First-principles data

Ni₃W₂MoP₃ [Amm2]
functional: DFT (LDA)
remark: doubtful: it includes the strain energy of another functional's geometry
alloy formation enthalpy from the P6̄2m parent compounds WNiP and MoNiP: -2.113 meV/atom

PbHg3Te4 [P-43m], Sb substituting for Pb, 1 in 4
functional: r2SCAN+SOC
remark: doubtful: it includes the strain energy of another functional's geometry
ΔE_sub: 1.1 eV

Cu₅Pd₅Y₂ [Pmmm]
functional: DFT-HSE06
density of states N(E) averaged over approximately EF ± 0.4 eV: 0.255 states/eV per atom

antiperovskite AlTi₃C, niobium dopant on a titanium site (Nb_Ti), 1 of 24 replaced
functional: DFT-r2SCAN
ΔE_sub: 0.7 eV

GaAgPdPt [P4mm], neutral silver on the platinum site (Ag_Pt), 32 atoms per supercell
functional: DFT-r2SCAN
average nearest-neighbor outward relaxation at the defect site: 0.013 Å
largest host-atom relaxation distance: 0.057 Å

RuKTeO₆ [P312], neutral potassium interstitial (Kᵢ), 27 atoms per supercell
functional: DFT-r2SCAN
remark: not the ground state
M_tot per cell: 8 Bohr magnetons
maximum local spin moment: 1.673 Bohr magnetons

AlGa₂MgCa(100) slab [I4̄m2], 4.2 Å thick film
functional: r2SCAN+rVV10
specific surface energy: 1.1 J/m²

Ga2Al3P5 [Cm], Si substituting for P (site 5 of 5), 1 in 15
functional: DFT-r2SCAN
theoretical widest band gap in the vicinity of the Fermi level: 1.426 eV
theoretical energy gap between occupied and unoccupied states: 0.000 eV